Computed values

DFT (r2SCAN) run on interstitial H in amorphous In-Zn oxide (In:Zn = 1:2) (remark: a learned potential made the glass; not checked against measurements; some of its traps are shallow in r2SCAN, and may ionise in a larger cell) finished: standard deviation over sites of the energy as a hydroxyl beside two trapped electrons less that as a hydride (charge -1) = 0.47 eV
hybrid DFT (HSE06) run on interstitial H in amorphous Ga-Zn oxide (Ga:Zn = 1:2) (remark: a learned potential made the glass; not checked against measurements; some of its traps are shallow in r2SCAN, and may ionise in a larger cell) finished: standard deviation over sites of the energy as a hydroxyl beside two trapped electrons less that as a hydride (charge -1) = 0.26 eV